{"compound": "beryllium aluminate", "space_group": "#227", "expt.": "BeAl2O4 (chrysoberyl, Pnma): density = 3.7 g/cm³ (mineral specific gravity)", "method": "r2SCAN", "density [g/cm³]": 3.71, "cohesive energy per atom [eV/atom]": 6.37}
{"compound": "Ni2Cu3Zn2", "space_group": "R-3m", "method": "r2SCAN", "shear modulus [GPa]": 44, "elastic modulus [GPa]": 121}
{"compound": "Cs7Fe2F11", "space_group": "Cmmm", "method": "r²SCAN+U", "atomic volume [A^3/atom]": 22.0}
{"compound": "Co4FeZr3", "space_group": "#229", "method": "r2SCAN", "atomic volume [A^3/atom]": 15.2}
{"compound": "PbNbBF10", "space_group": "#1", "method": "HSE06", "computed minimum direct band gap [eV]": 6.34}
{"compound": "Li3SbO4", "space_group": "P2/c", "method": "HSE06", "ΔEf [eV/atom]": -1.89}
{"compound": "Si3B4O12", "space_group": "P1", "method": "PBE", "total magnetic moment per atom [μB/atom]": 0.00}
{"compound": "Na2Mn2As3O11", "space_group": "#1", "method": "r²SCAN+U", "maximum atomic magnetic moment μ_max [μ_B]": 4.01, "magnetisation μ0M [T]": 0.00, "energy gain of the FM state over the most stable alternative spin configuration [meV per magnetic atom]": -2}
{"compound": "CsAgCu2Se2", "space_group": "C2/m", "method": "PBE", "total magnetic moment per atom [μB/atom]": 0.00}
{"compound": "potassium superoxide", "space_group": "#71", "method": "r²SCAN+rVV10", "remark": "the magnetic order is undecided", "maximum atomic magnetic moment μ_max [μ_B]": 0.32, "magnetisation μ0M [T]": 0.24, "energy gain of the FM state over the most stable alternative spin configuration [meV per magnetic atom]": 3}
{"compound": "GaMnCu2", "space_group": "#225", "method": "r2SCAN", "total magnetic moment per atom [μB/atom]": 0.97}
{"compound": "BiSnMn2", "space_group": "#187", "method": "r2SCAN", "atomic volume [A^3/atom]": 22.6}
{"compound": "Th3La", "space_group": "#221", "method": "r2SCAN", "ΔEf [eV/atom]": 0.04}
{"compound": "MgAl2S4", "space_group": "Fd-3m", "method": "HSEsol", "total magnetic moment per atom [μB/atom]": 0.00}
{"compound": "silver hexathiohypodiphosphate", "space_group": "#2", "method": "HSE06", "computed minimum direct band gap [eV]": 2.98}
{"compound": "SnMgSm", "space_group": "#129", "method": "r2SCAN", "remark": "4f moments left out", "total magnetic moment per atom [μB/atom]": 0.26}
{"compound": "CuLiF4", "space_group": "#18", "method": "r2SCAN", "atomic volume [A^3/atom]": 10.1}
{"compound": "praseodymium oxyiodide", "space_group": "#129", "method": "r²SCAN+D4", "density [g/cm³]": 5.96, "energy relative to competing phases [meV/atom]": -156}
{"compound": "RhSr2SbO6", "space_group": "#14", "method": "PBE", "total magnetic moment per atom [μB/atom]": 0.00}
{"compound": "Pb2BaCl6", "space_group": "#164", "method": "r²SCAN+rVV10", "density [g/cm³]": 4.79, "energy relative to competing phases [meV/atom]": 33, "cohesive energy per atom [eV/atom]": 3.76}
{"compound": "Pd3K2Se4", "space_group": "#70", "system": "nonmagnetic calculation", "method": "r2SCAN", "computed electronic band gap [eV]": 0.96}
{"compound": "K2NaInAs2", "space_group": "Ibam", "method": "HSE06", "computed electronic band gap [eV]": 1.32}
{"compound": "ULu2Ba2RaO9", "space_group": "#164", "method": "r2SCAN", "atomic volume [A^3/atom]": 16.2}
{"compound": "NbScRa2O6", "space_group": "#139", "method": "r2SCAN", "density [g/cm³]": 7.84, "energy relative to competing phases [meV/atom]": -72, "cohesive energy per atom [eV/atom]": 6.37}
{"compound": "CN2S2Cl2", "space_group": "#61", "method": "r²SCAN+D4", "ΔEf [eV/atom]": 0.07}
{"compound": "Mo2RbBr4Cl3", "space_group": "#5", "method": "r²SCAN+rVV10", "atomic volume [A^3/atom]": 27.3}
{"compound": "Fe4Ac3LaO12", "space_group": "#125", "method": "r²SCAN+U", "density [g/cm³]": 8.17}
{"compound": "Pt2ErSi2", "space_group": "#129", "method": "PBE", "ΔEf [eV/atom]": -1.06}
{"compound": "Au2BaF8", "space_group": "#2", "method": "r2SCAN", "ΔEf [eV/atom]": -2.06}
{"compound": "ZrMn2Fe4Al6", "space_group": "Immm", "method": "r2SCAN", "density [g/cm³]": 5.35, "cohesive energy per atom [eV/atom]": 4.37, "DOS at EF [per eV per atom]": 0.445}
{"compound": "zinc metasilicate", "space_group": "#67", "expt.": "ZnSiO3 (phase not stated): formation enthalpy = -306.95 kcal/mol, or -2.6621 eV/atom (298 K)", "method": "r2SCAN", "ΔEf [eV/atom]": -2.44}
{"compound": "LiGePS", "space_group": "Pca21", "method": "HSE06", "computed minimum direct band gap [eV]": 3.22}